{"compound": "PdRh3", "space_group": "P-6m2", "method": "r2SCAN", "formation energy [eV per atom]": 0.09}